Relaxed structures from a DFT study of Ga on Si's site near the interface of SiO2 on the polar faces of Al0.25Ga0.75N

They can include metastable forms and reference structures, such as a clean host or a free molecule. Learned potentials proposed many of the starting structures, and made any amorphous part.

A periodic cell (Al20Ga60H6N75O73Si32, net moment 1 μB), relaxed in HSE06:
266
Lattice="11.4786 0 0 -0.4415 11.4701 0 0.8757 -0.6175 24.9292" pbc="T T T"
N 8.453 7.166 0.522
N 2.283 8.816 0.453
N 4.606 11.047 0.625
N 9.379 4.139 0.698
N 3.267 5.69 0.744
N 0.133 6.426 0.712
N 5.386 7.913 0.718
N 6.215 4.872 0.766
N 10.744 9.545 0.849
N 1.861 0.378 0.87
N 10.352 1.112 0.938
N 7.205 1.886 0.888
N 1.015 3.369 0.86
N 7.762 10.306 0.871
N 4.115 2.676 0.981
Ga 10.269 7.693 1.241
Ga 4.069 9.283 1.242
Ga 3.723 0.83 1.334
Ga 11.133 4.678 1.344
Ga 8.004 5.386 1.268
Ga 1.893 7.01 1.276
Ga 7.188 8.499 1.333
Al 1.038 10.036 1.301
Ga 6.778 0.072 1.381
Ga 8.995 2.375 1.416
Ga 2.764 3.95 1.448
Al 4.993 6.149 1.396
Al 9.471 10.835 1.445
Al 0.573 1.629 1.46
Ga 5.891 3.152 1.521
N 10.257 7.708 3.218
N 4.089 9.215 3.236
N 1.089 9.967 3.211
N 6.76 0.077 3.322
N 3.71 0.841 3.3
N 0.614 1.629 3.323
N 11.154 4.677 3.289
N 8.019 5.436 3.252
N 4.989 6.205 3.292
N 1.955 7.001 3.261
N 7.14 8.473 3.274
N 9.432 10.779 3.316
N 8.961 2.392 3.357
N 5.895 3.193 3.429
N 2.791 3.984 3.376
Ga 1.934 0.314 3.884
Ga 10.312 1.11 3.93
Ga 9.378 4.198 3.93
Al 6.305 4.964 3.931
Al 3.244 5.738 3.917
Ga 0.148 6.468 3.878
Ga 8.497 7.209 3.9
Al 5.406 7.975 3.877
Al 2.368 8.744 3.893
Ga 10.767 9.486 3.867
Ga 7.648 10.262 3.925
Ga 4.558 11.008 3.93
Ga 7.199 1.863 3.98
Ga 4.108 2.643 3.957
Ga 1.012 3.423 3.95
N 1.928 0.332 5.826
N 6.316 4.966 5.823
N 3.222 5.749 5.816
N 0.176 6.444 5.849
N 8.513 7.238 5.85
N 5.405 8.018 5.784
N 2.394 8.731 5.815
N 10.766 9.504 5.812
N 10.311 1.104 5.863
N 7.184 1.833 5.911
N 4.105 2.642 5.892
N 0.984 3.436 5.879
N 9.432 4.208 5.873
N 7.616 10.301 5.877
N 4.589 11.001 5.89
Al 1.917 6.974 6.421
Ga 9.424 10.774 6.446
Al 6.759 0.08 6.483
Ga 3.69 0.834 6.479
Ga 0.607 1.615 6.471
Ga 8.976 2.391 6.456
Ga 5.888 3.181 6.491
Ga 2.77 3.952 6.454
Al 11.174 4.689 6.453
Ga 8.071 5.456 6.519
Ga 5.002 6.24 6.503
Ga 10.294 7.735 6.457
Ga 7.166 8.499 6.497
Al 4.134 9.246 6.451
Ga 1.046 10.024 6.454
N 11.178 4.664 8.335
N 1.925 6.958 8.321
N 6.76 0.103 8.374
N 3.67 0.882 8.43
N 0.647 1.575 8.411
N 8.979 2.382 8.372
N 5.863 3.226 8.443
N 2.806 3.916 8.386
N 10.272 7.766 8.4
N 4.176 9.226 8.361
N 1.062 10.09 8.417
N 9.437 10.764 8.378
N 8.032 5.439 8.469
N 5.058 6.242 8.493
N 7.132 8.477 8.457
Al 4.113 2.675 8.934
Ga 0.113 6.46 8.932
Ga 2.379 8.756 8.905
Al 1.954 0.368 9.035
Ga 10.308 1.097 8.967
Ga 7.209 1.905 9.012
Ga 1.029 3.389 9.03
Ga 9.413 4.162 9.017
Ga 3.273 5.682 9.023
Ga 7.657 10.279 8.994
Ga 4.562 11.037 9.015
Al 6.317 4.951 9.137
Ga 8.511 7.235 9.099
Al 5.422 8.004 9.145
Ga 10.771 9.532 9.066
N 4.086 2.726 10.77
N 2.361 8.688 10.84
N 10.306 1.115 10.868
N 9.436 4.105 10.928
N 0.153 6.49 10.852
N 7.699 10.291 10.906
N 1.995 0.387 10.983
N 7.264 1.914 10.955
N 0.994 3.313 10.972
N 3.202 5.727 11
N 8.537 7.241 11.035
N 4.54 11.022 10.995
N 6.314 4.936 11.102
N 5.349 8.079 11.129
N 10.825 9.577 11.062
Al 1.873 6.954 11.163
Ga 6.799 0.114 11.505
Ga 3.81 0.994 11.475
Al 0.554 1.544 11.54
Al 9.028 2.366 11.541
Ga 11.2 4.676 11.519
Ga 1.173 10.049 11.521
Ga 9.436 10.833 11.536
Ga 5.829 3.08 11.556
Ga 2.75 3.897 11.638
Al 3.954 9.335 11.644
Ga 8.166 5.409 11.664
Ga 10.33 7.736 11.732
Ga 7.223 8.542 11.669
Ga 4.964 6.224 11.794
O 5.127 1.97 12.996
O 2.776 9.716 13.086
O 11.733 0.972 13.16
O 9.321 2.133 13.231
H 2.807 3.817 13.161
O 11.403 5.17 13.246
H 10.54 7.853 13.25
O 6.961 -0.081 13.27
O 8.722 5.287 13.375
O 7.564 8.916 13.43
O 4.912 6.115 13.621
O 9.114 11.045 13.686
Si 10.318 1.093 13.935
Si 7.537 10.409 14.008
Si 10.108 5.25 14.189
Si 5.24 2.26 14.605
Si 3.044 9.306 14.678
O 6.407 3.407 14.76
O 3.203 7.71 14.755
O 4.469 9.998 14.927
O 3.744 2.688 15.036
Si 4.107 6.375 14.993
O 10.194 3.989 15.188
O 10.126 6.536 15.207
O 3.02 5.199 15.291
O 5.633 1.005 15.53
O 10.647 1.458 15.472
O 6.989 10.495 15.536
O 1.188 3.218 15.684
O 1.894 9.76 15.716
Si 2.735 3.688 15.805
Si 5.439 10.914 15.831
O 7.786 5.576 15.9
Si 11.098 2.949 15.992
Si 7.145 4.064 16.059
O 5.066 6.577 16.322
Si 8.967 6.66 16.309
O 8.674 8.261 16.528
O 10.919 9.718 16.58
O 8.161 3 16.729
O 5.945 4.255 17.127
Si 0.992 9.523 17.063
O 3.121 3.59 17.347
Si 9.512 9.403 17.334
O 4.998 10.579 17.342
O 10.647 3.077 17.552
Si 5.569 5.738 17.647
O 8.626 10.731 17.634
O 1.242 8.083 17.739
O 9.451 6.19 17.785
Si 9.1 2.973 18.061
O 1.382 10.681 18.159
O 6.885 6.256 18.491
Si 3.137 4.48 18.683
O 4.337 5.585 18.663
O 9.966 8.922 18.821
Si 5.462 -0.439 18.883
O 8.958 1.593 18.864
O 1.752 5.23 18.864
Si 8.39 5.767 18.94
Si 8.534 0.052 18.959
O 4.501 0.838 19.111
O 8.578 4.155 19.053
Ga 1.206 6.897 19.101
O 6.96 -0.005 19.199
Si 1.699 -0.372 19.722
O 3.49 3.374 19.794
O 4.59 9.72 19.774
O 2.849 7.75 19.903
O 2.132 1.153 20.019
Si 3.624 1.812 20.081
Si 9.989 9.804 20.19
O 8.802 6.478 20.323
O 8.72 10.785 20.255
O 11.253 10.799 20.251
O 11.494 6.751 20.425
Si 3.402 9.136 20.683
O 2.213 10.194 20.672
Si 10.103 7.073 21.101
O 9.96 8.679 21.324
O 4.381 1.851 21.498
O 5.723 -0.314 22.159
O 3.613 8.515 22.155
Si 5.242 1.138 22.627
O 10.013 6.437 22.62
O 6.049 8.616 23.209
O 5.32 4.155 23.267
O 11.447 4.265 23.297
O 1.546 7.299 23.271
O 6.448 1.907 23.386
O 10.191 1.896 23.401
O 8.75 4.071 23.408
O 2.725 4.674 23.372
O 7.34 6.228 23.439
O 1.528 0.821 23.513
Si 2.716 8.335 23.547
O 8.186 -0.582 23.595
O 4.632 6.581 23.573
O 8.643 8.313 23.607
O 2.126 9.858 23.605
Ga 6.008 10.355 23.589
Ga 6.994 3.691 23.745
Ga 1.162 5.554 23.677
Si 8.889 6.73 23.725
O 10.316 10.309 23.655
O 4.105 0.707 23.773
Si 10.184 3.441 23.809
Ga 11.261 0.56 23.886
Si 4.173 5.041 23.876
Si 6.101 7.213 23.878
Si 2.725 -0.07 24.046
Si 8.84 9.833 24.031
H 8.038 1.238 24.794
H 1.926 2.744 24.766
H 11.56 9.022 24.759
H 5.071 2.096 24.898

A periodic cell (Al20Ga60H6N75O73Si32, charge -1), relaxed in HSE06:
266
Lattice="11.4786 0 0 -0.4415 11.4701 0 0.8757 -0.6175 24.9292" pbc="T T T"
N 8.494 7.158 0.526
N 2.314 8.826 0.466
N 4.64 11.041 0.616
N 9.41 4.137 0.708
N 3.302 5.699 0.743
N 0.166 6.43 0.712
N 5.426 7.916 0.72
N 6.245 4.875 0.772
N 1.896 0.395 0.893
N 10.386 1.114 0.949
N 7.236 1.888 0.893
N 1.046 3.377 0.868
N 10.767 9.542 0.867
N 7.8 10.305 0.882
N 4.143 2.677 0.972
Ga 10.302 7.692 1.243
Ga 4.099 9.282 1.234
Ga 3.76 0.828 1.321
Ga 11.166 4.686 1.34
Ga 8.036 5.386 1.268
Ga 1.925 7.021 1.266
Ga 7.226 8.496 1.327
Al 1.066 10.045 1.287
Ga 6.808 0.067 1.366
Ga 9.027 2.373 1.418
Ga 2.798 3.958 1.438
Al 5.026 6.156 1.393
Al 0.607 1.638 1.467
Ga 5.919 3.152 1.517
Al 9.504 10.837 1.452
N 10.289 7.706 3.226
N 4.122 9.214 3.239
N 1.119 9.969 3.211
N 6.792 0.076 3.319
N 3.745 0.842 3.298
N 0.645 1.632 3.332
N 11.186 4.678 3.292
N 8.05 5.435 3.258
N 5.021 6.205 3.294
N 1.986 7.001 3.263
N 7.174 8.471 3.276
N 9.464 10.781 3.326
N 8.992 2.392 3.364
N 5.926 3.192 3.429
N 2.824 3.985 3.373
Ga 1.968 0.314 3.877
Ga 10.344 1.111 3.933
Ga 1.045 3.425 3.949
Ga 9.41 4.198 3.929
Al 6.336 4.963 3.929
Al 3.276 5.739 3.913
Ga 0.181 6.469 3.877
Ga 8.53 7.208 3.902
Al 5.438 7.976 3.875
Al 2.4 8.745 3.888
Ga 10.802 9.486 3.866
Ga 7.678 10.261 3.922
Ga 4.591 11.007 3.925
Ga 7.228 1.86 3.976
Ga 4.138 2.642 3.952
N 1.96 0.329 5.825
N 6.346 4.964 5.823
N 3.253 5.747 5.816
N 5.436 8.015 5.785
N 2.425 8.729 5.815
N 10.798 9.501 5.815
N 10.343 1.102 5.868
N 7.214 1.83 5.911
N 4.135 2.64 5.892
N 1.015 3.434 5.881
N 9.463 4.205 5.877
N 0.207 6.441 5.853
N 8.545 7.236 5.855
N 7.646 10.298 5.879
N 4.62 10.998 5.89
Al 1.948 6.973 6.42
Ga 9.456 10.77 6.447
Al 6.789 0.076 6.484
Ga 3.721 0.83 6.478
Ga 0.64 1.611 6.471
Ga 9.006 2.387 6.456
Ga 5.918 3.178 6.489
Ga 2.801 3.95 6.454
Al 11.205 4.687 6.453
Ga 8.101 5.453 6.519
Ga 5.032 6.238 6.502
Ga 10.326 7.734 6.46
Ga 7.197 8.497 6.498
Al 4.165 9.244 6.45
Ga 1.078 10.023 6.456
N 11.209 4.659 8.336
N 1.955 6.953 8.32
N 6.79 0.098 8.377
N 3.701 0.877 8.43
N 0.679 1.568 8.414
N 9.008 2.375 8.373
N 5.893 3.22 8.443
N 2.836 3.911 8.387
N 10.304 7.764 8.406
N 4.206 9.222 8.361
N 1.094 10.087 8.42
N 9.469 10.757 8.381
N 8.061 5.434 8.47
N 5.087 6.237 8.494
N 7.161 8.472 8.46
Al 4.143 2.668 8.936
Ga 0.144 6.455 8.935
Ga 2.409 8.752 8.909
Al 1.988 0.362 9.046
Ga 10.339 1.09 8.969
Ga 7.238 1.9 9.014
Ga 1.059 3.382 9.033
Ga 9.444 4.155 9.015
Ga 3.302 5.677 9.025
Ga 7.689 10.273 8.997
Ga 4.59 11.033 9.019
Al 6.346 4.945 9.139
Ga 8.542 7.231 9.102
Al 5.45 7.998 9.149
Ga 10.806 9.53 9.078
N 4.116 2.72 10.769
N 2.391 8.679 10.841
N 10.334 1.105 10.867
N 9.465 4.095 10.923
N 0.183 6.482 10.855
N 7.731 10.283 10.909
N 2.031 0.382 10.995
N 7.291 1.907 10.958
N 1.02 3.302 10.975
N 3.23 5.719 11
N 8.566 7.234 11.038
N 4.568 11.014 10.997
N 6.341 4.927 11.103
N 5.375 8.069 11.133
N 10.862 9.573 11.074
Al 1.903 6.947 11.169
Ga 6.828 0.104 11.506
Ga 3.848 0.994 11.503
Al 0.582 1.531 11.546
Al 9.057 2.357 11.542
Ga 11.227 4.667 11.522
Ga 5.855 3.071 11.562
Ga 2.778 3.888 11.639
Al 3.979 9.327 11.648
Ga 1.216 10.044 11.559
Ga 9.466 10.825 11.552
Ga 8.194 5.399 11.662
Ga 10.361 7.73 11.738
Ga 7.25 8.535 11.672
Ga 4.99 6.213 11.806
O 5.128 1.936 12.991
O 2.771 9.717 13.082
O 11.748 0.939 13.157
O 9.349 2.116 13.229
H 2.837 3.807 13.16
O 11.424 5.16 13.247
O 6.979 -0.085 13.27
H 10.562 7.842 13.257
O 8.747 5.251 13.366
O 7.569 8.908 13.434
O 4.937 6.081 13.628
O 9.122 11.03 13.694
Si 10.337 1.073 13.944
Si 7.537 10.398 14.023
Si 10.129 5.23 14.193
Si 5.243 2.231 14.609
O 6.421 3.369 14.741
O 3.222 7.687 14.707
Si 3.032 9.284 14.684
O 4.455 9.984 14.932
O 3.748 2.672 15.021
Si 4.116 6.351 14.996
O 10.221 3.968 15.185
O 10.131 6.521 15.195
O 3.027 5.175 15.28
O 5.626 0.976 15.535
O 10.667 1.44 15.473
O 6.97 10.472 15.54
O 1.204 3.194 15.694
O 1.871 9.714 15.704
Si 2.752 3.669 15.82
O 7.794 5.556 15.865
Si 5.42 10.885 15.864
Si 11.116 2.93 16.006
Si 7.157 4.046 16.04
O 5.058 6.555 16.331
Si 8.972 6.641 16.302
O 8.675 8.24 16.509
O 10.905 9.732 16.573
O 8.175 2.984 16.71
O 5.954 4.235 17.097
Si 0.972 9.449 17.069
O 3.158 3.557 17.348
Si 9.51 9.385 17.324
O 4.98 10.546 17.367
O 10.649 3.046 17.557
O 8.611 10.707 17.622
Si 5.572 5.706 17.656
O 1.137 7.994 17.68
O 9.445 6.152 17.767
Si 9.097 2.944 18.057
O 1.401 10.6 18.166
O 6.897 6.225 18.481
Si 3.132 4.45 18.695
O 4.369 5.517 18.685
O 1.764 5.221 18.82
O 9.934 8.891 18.81
O 8.941 1.562 18.85
Si 8.402 5.738 18.938
Si 5.006 10.964 18.935
Si 8.525 0.016 18.956
O 8.574 4.122 19.048
O 4.519 0.806 19.141
O 6.956 -0.051 19.196
Ga 1.401 6.953 19.178
Si 1.726 -0.454 19.734
O 3.462 3.325 19.801
O 4.589 9.687 19.837
O 2.13 1.09 20.017
O 2.852 7.669 20.008
Si 3.611 1.765 20.093
Si 9.991 9.767 20.177
O 11.258 10.752 20.236
O 8.821 6.434 20.323
O 8.729 10.763 20.25
O 11.517 6.72 20.384
Si 3.364 8.995 20.677
O 2.223 10.149 20.708
Si 10.147 7.038 21.07
O 9.959 8.642 21.312
O 4.355 1.83 21.529
O 5.851 -0.266 22.12
O 3.678 8.683 22.278
Si 5.271 1.128 22.619
O 10.054 6.413 22.61
O 6.171 8.611 23.198
O 5.357 4.178 23.253
O 11.489 4.254 23.32
O 1.576 7.306 23.283
O 6.44 1.927 23.416
O 10.222 1.891 23.415
O 8.782 4.057 23.416
O 2.76 4.682 23.382
O 1.574 0.869 23.548
O 7.393 6.223 23.451
Si 2.719 8.377 23.545
Ga 6.042 10.345 23.55
O 8.225 -0.579 23.627
O 4.684 6.595 23.575
O 8.723 8.309 23.628
Ga 7.021 3.702 23.743
Ga 1.195 5.566 23.657
Si 8.944 6.725 23.717
O 2 9.847 23.708
O 10.357 10.318 23.664
O 4.161 0.603 23.766
Si 10.218 3.437 23.817
Ga 11.304 0.564 23.888
Si 4.211 5.061 23.866
Si 6.153 7.213 23.872
Si 8.883 9.834 24.039
Si 2.739 -0.079 24.061
H 8.072 1.24 24.799
H 1.951 2.743 24.773
H 11.591 9.024 24.777
H 5.123 2.097 24.889

A periodic cell (Al20Ga60H6N75O73Si32, charge +3), relaxed in HSE06:
266
Lattice="11.4786 0 0 -0.4415 11.4701 0 0.8757 -0.6175 24.9292" pbc="T T T"
N 2.26 8.829 0.437
N 8.417 7.189 0.54
N 9.348 4.153 0.681
N 3.245 5.694 0.735
N 0.109 6.442 0.681
N 5.353 7.917 0.713
N 4.566 11.055 0.661
N 6.192 4.863 0.753
N 10.708 9.554 0.831
N 7.71 10.325 0.829
N 1.817 0.382 0.879
N 10.316 1.121 0.932
N 7.174 1.888 0.881
N 0.987 3.376 0.858
N 4.086 2.679 0.988
Ga 10.245 7.702 1.231
Ga 11.107 4.693 1.321
Ga 7.976 5.392 1.264
Ga 1.87 7.014 1.254
Ga 7.15 8.516 1.335
Ga 4.029 9.268 1.258
Al 1.003 10.034 1.298
Ga 6.756 0.088 1.411
Ga 3.672 0.845 1.356
Ga 8.966 2.391 1.405
Ga 2.733 3.961 1.45
Al 4.97 6.147 1.389
Al 9.431 10.842 1.422
Al 0.533 1.644 1.465
Ga 5.863 3.155 1.528
N 7.995 5.445 3.247
N 1.935 7.011 3.248
N 10.237 7.718 3.209
N 4.066 9.223 3.24
N 1.063 9.975 3.208
N 6.736 0.089 3.335
N 3.682 0.851 3.31
N 0.588 1.641 3.327
N 8.936 2.407 3.349
N 11.133 4.692 3.274
N 4.971 6.211 3.287
N 7.116 8.487 3.27
N 9.401 10.788 3.299
N 5.871 3.201 3.431
N 2.769 3.995 3.377
Ga 1.905 0.322 3.882
Ga 10.283 1.12 3.911
Ga 0.99 3.44 3.94
Ga 9.361 4.212 3.916
Al 6.284 4.974 3.928
Al 3.225 5.75 3.909
Ga 0.133 6.48 3.861
Ga 8.477 7.218 3.882
Al 5.385 7.981 3.873
Al 2.343 8.75 3.886
Ga 10.741 9.496 3.851
Ga 7.627 10.269 3.92
Ga 4.531 11.016 3.931
Ga 7.179 1.88 3.979
Ga 4.084 2.657 3.956
N 1.909 0.347 5.831
N 10.288 1.122 5.848
N 6.3 4.978 5.823
N 3.208 5.765 5.815
N 0.163 6.462 5.842
N 8.495 7.249 5.837
N 5.389 8.03 5.781
N 2.375 8.745 5.813
N 10.745 9.521 5.803
N 7.168 1.852 5.91
N 4.089 2.659 5.894
N 0.97 3.457 5.875
N 9.419 4.226 5.867
N 7.598 10.313 5.869
N 4.569 11.015 5.891
Ga 0.584 1.639 6.442
Ga 8.959 2.412 6.443
Ga 2.759 3.97 6.445
Al 11.16 4.711 6.439
Al 1.905 6.99 6.413
Ga 10.275 7.744 6.427
Al 4.118 9.258 6.441
Ga 1.028 10.033 6.436
Ga 9.401 10.793 6.422
Al 6.743 0.095 6.465
Ga 3.676 0.853 6.467
Ga 5.872 3.197 6.488
Ga 8.055 5.469 6.503
Ga 4.988 6.253 6.495
Ga 7.151 8.511 6.479
N 11.168 4.694 8.333
N 1.918 6.982 8.327
N 6.753 0.123 8.356
N 3.661 0.906 8.429
N 0.625 1.611 8.387
N 8.97 2.411 8.364
N 5.854 3.243 8.449
N 2.803 3.939 8.39
N 10.254 7.779 8.378
N 7.129 8.496 8.444
N 4.167 9.24 8.355
N 1.042 10.101 8.415
N 9.413 10.798 8.357
N 8.023 5.457 8.461
N 5.052 6.257 8.491
Al 4.112 2.696 8.937
Ga 0.111 6.486 8.915
Ga 2.379 8.777 8.902
Al 1.929 0.398 8.969
Ga 10.298 1.124 8.951
Ga 7.206 1.92 9.001
Ga 1.026 3.415 9.002
Ga 9.406 4.185 9.013
Ga 3.27 5.706 9.018
Ga 10.73 9.545 9.008
Ga 7.643 10.301 8.98
Ga 4.563 11.05 8.984
Al 6.313 4.968 9.135
Ga 8.502 7.247 9.081
Al 5.423 8.018 9.131
N 4.078 2.739 10.802
N 0.143 6.538 10.842
N 1.95 0.416 10.92
N 10.303 1.149 10.854
N 7.276 1.933 10.936
N 9.438 4.138 10.934
N 2.354 8.737 10.87
N 7.683 10.323 10.89
N 0.988 3.356 10.954
N 3.198 5.759 11.008
N 8.532 7.261 11.023
N 10.76 9.597 11.007
N 4.544 11.047 10.96
N 6.32 4.96 11.107
N 5.372 8.097 11.101
Al 1.868 6.994 11.179
Ga 1.087 10.082 11.319
Ga 3.76 0.968 11.351
Ga 6.778 0.154 11.514
Al 0.546 1.593 11.516
Al 9.021 2.392 11.546
Ga 11.202 4.72 11.503
Ga 9.406 10.876 11.524
Ga 5.852 3.108 11.576
Ga 2.751 3.931 11.622
Al 4.004 9.353 11.648
Ga 8.157 5.442 11.689
Ga 10.308 7.764 11.697
Ga 7.224 8.574 11.664
Ga 4.973 6.265 11.786
O 5.332 2.065 13.037
O 11.778 1.081 13.153
O 9.332 2.177 13.237
H 2.73 3.843 13.166
O 11.443 5.222 13.225
H 10.525 7.918 13.229
O 3.141 9.666 13.164
O 6.984 -0.126 13.264
O 8.768 5.372 13.396
O 7.676 8.935 13.408
O 4.914 6.226 13.606
O 9.189 11.096 13.612
Si 10.363 1.158 13.925
Si 7.637 10.433 13.979
Si 10.164 5.275 14.187
Si 5.386 2.306 14.64
Si 3.3 9.34 14.742
O 6.524 3.469 14.883
O 3.854 2.705 15.003
Si 4.185 6.405 15.029
O 3.276 7.753 14.995
O 10.264 3.994 15.155
O 4.709 9.951 15.163
O 3.104 5.212 15.293
O 10.252 6.528 15.256
O 10.704 1.491 15.476
O 7.232 10.587 15.535
O 5.769 1.036 15.556
O 2.068 9.97 15.633
O 1.283 3.239 15.677
Si 2.844 3.689 15.786
Si 5.689 10.977 15.91
Si 11.191 2.98 15.972
O 7.99 5.536 16.084
Si 7.266 4.044 16.203
O 5.234 6.525 16.294
Si 9.152 6.646 16.414
O 11.058 9.882 16.593
O 8.891 8.238 16.666
O 8.268 2.943 16.843
Si 1.152 9.774 16.93
O 3.264 3.58 17.321
O 6.076 4.25 17.28
O 0.417 7.357 17.349
Si 9.695 9.445 17.411
O 10.775 3.222 17.544
O 1.465 8.168 17.526
O 5.431 10.685 17.467
Si 5.641 5.756 17.677
O 8.76 10.716 17.76
O 9.685 6.147 17.94
Si 9.259 2.979 18.128
O 1.657 10.604 18.215
O 6.981 6.289 18.501
Si 3.201 4.505 18.634
O 4.33 5.688 18.612
Ga 11.756 6.064 18.737
O 1.734 5.1 18.761
O 10.269 8.948 18.849
O 9.314 1.605 18.946
Si 5.791 -0.315 18.983
Si 8.428 5.758 19.03
Si 8.812 0.088 19.108
O 4.76 0.931 19.118
O 8.698 4.161 19.12
O 7.249 0.164 19.44
Si 1.999 -0.352 19.77
O 2.274 1.234 19.81
O 3.656 3.46 19.773
O 4.937 9.854 19.913
Si 3.759 1.885 19.984
Si 10.305 9.758 20.265
O 9.07 10.788 20.348
O 11.347 6.341 20.424
O 8.731 6.539 20.395
O 11.623 10.671 20.365
O 2.651 10.497 20.787
Si 10.095 6.972 21.178
O 10.237 8.575 21.338
Si 4.053 9.887 21.259
O 4.361 1.822 21.476
O 5.419 -0.487 22.219
O 3.716 8.641 22.227
Si 5.124 1.143 22.66
O 10.003 6.384 22.693
O 1.604 7.282 23.195
O 6.069 8.614 23.215
O 6.433 1.755 23.325
O 5.276 4.017 23.318
O 11.432 4.255 23.287
O 10.142 1.896 23.387
O 8.706 4.026 23.366
O 2.713 4.638 23.366
O 1.482 0.845 23.507
O 7.336 6.227 23.452
O 4.659 6.517 23.518
O 8.658 8.328 23.544
Si 2.713 8.365 23.523
O 7.671 10.878 23.505
Ga 1.163 5.549 23.645
O 2.059 9.871 23.595
O 10.259 10.344 23.612
Ga 6.98 3.629 23.745
Ga 5.979 10.315 23.723
O 4.027 0.729 23.794
Si 10.156 3.443 23.789
Si 8.864 6.752 23.759
Ga 11.218 0.581 23.881
Si 4.162 4.999 23.868
Si 6.085 7.195 23.874
Si 8.792 9.851 23.986
Si 2.643 -0.066 24.067
H 11.533 9.027 24.74
H 8.016 1.229 24.788
H 1.903 2.751 24.763
H 5.021 2.112 24.907
